{"formula": "In2Hf2O7", "sg": "C2/m", "xc": "DFT (LDA)", "remark": "doubtful: it includes the strain energy of another functional's geometry", "E_form [eV atom⁻¹]": -2.76}
{"formula": "Bi2Ca3NaH", "sg": "Immm", "case": "(0 1 0) slab, thickness t = 9.4 Å", "xc": "DFT (r2SCAN)", "computed minimum direct band gap [eV]": 0.766}
{"formula": "ReMo3S5Se3", "sg": "Cm", "case": "v_S^× defect (site 5 of 5), supercell size: 24 atoms", "xc": "rVV10", "electronic density of states near the Fermi level (within about 0.4 eV) [states/eV per atom]": 0.408}
{"formula": "Pb4SSe2Te", "sg": "R3m", "case": "(11-20) slab, thickness t = 6.5 Å", "xc": "hybrid DFT (HSE06)", "ionization potential (IP) [eV]": 4.89}
{"formula": "SrPtH4", "sg": "Immm", "case": "(001) surface, 7.0 Å film", "xc": "vdW-DF3-opt1", "E_vac − E_CBM [eV]": 4.19}
{"formula": "Ga3Mn2", "sg": "P4/m", "case": "(1 1 0) slab, thickness t = 8.5 Å", "xc": "hybrid DFT (HSE06)", "net magnetic moment μ [Bohr magnetons per atom]": 1.57}
{"formula": "ZrSnS3Se", "sg": "Pmn21", "case": "sheet, 1 layer", "xc": "PET-OMat-S+D3(BJ) (machine-learned potential)", "energy of cleavage [J/m^2]": 0.35}
{"formula": "LaCa2Se3", "sg": "P-3m1", "xc": "r2SCAN+D3(BJ)", "electronic density of states near the Fermi level (within about 0.4 eV) [states/eV per atom]": 0.292}
{"formula": "Zr4ScN4", "sg": "I4/m", "case": "C_N defect, 1 of 16 replaced", "xc": "DFT (r2SCAN)", "lattice constant a [Å]": 7.280, "lattice parameter c [Å]": 4.578, "⟨d⟩ from the doped site to its 6 NNs [Å]": 2.284, "volume change per atom [%]": 0.574}
{"formula": "Mo3Nb2Se10", "sg": "Cm", "case": "sheet, 2-layer", "xc": "DFT (r2SCAN)", "WF [eV]": 5.47}
{"formula": "B4PAsSb2", "sg": "R3m", "case": "(11-20) slab, thickness t = 7.0 Å", "xc": "DFT (LDA)", "remark": "doubtful: it includes the strain energy of another functional's geometry", "E_surf [J/m^2]": 1.47}
{"formula": "MgAs2O6", "sg": "P-31m", "xc": "hybrid DFT (HSE06)", "E_form [eV atom⁻¹]": -1.70}